First-principles data

Formula & Symmetry & Functional & Remark & Magnetic moment [μB per atom] \\
\hline
CoWN$_{2}$ & P6$_{3}$mc, hexagonal & WC & not the ground state & 0.62 \\